Calculated properties

ωB97M-V//r2SCAN+rVV10 with a CCSD(T) cluster correction run on α-cristobalite SiO2(101) with 4.9 Q3 silanols per nm², etch step (*NH)(*O)2SiF + HF(g) + HF(g) → (*O)2SiF2···*NH2 + HF(g) (HF adding across the Si-N back bond, with a second HF as the proton's relay; NH in place of one of the site's O neighbours), 1.63 nm² cell (remark: r2SCAN+rVV10 missed its lab check on barriers) finished: activation energy from the adsorbed state = 0.67 eV, relative energy of the transition state, with the separated reactants as zero = -0.18 eV, activation energy of the reverse reaction, measured from the adsorbed products = 0.47 eV
r2SCAN+rVV10 run on wurtzite GaN with Zn on 16.7% of the cation sites and Si on 16.7% of the cation sites, (0001) film at +2% biaxial strain, one quasi-random Ga32Zn8Si8N48 cell, single domain finished: clamped-ion piezoelectric constant e33 = -0.76 C/m2, relaxed-ion minus clamped-ion piezoelectric constant e33 = 1.77 C/m2, C33 at fixed internal atomic coordinates = 450 GPa
RPBE//rev-vdW-DF2 run on CHC(O)CFO(ads) on Cu(111) (remark: the same calculation in rev-vdW-DF2 missed its lab check) finished: formation energy (gas-phase reference states: CH4, H2O, HF, H2) = 6.96 eV
ωB97M-V//ωB97X-D3(BJ) run on gaseous AlMe(dmae)⁻, anion of: (2-dimethylaminoethoxo)(methyl)aluminium finished: spin multiplicity of the lowest electronic state = 1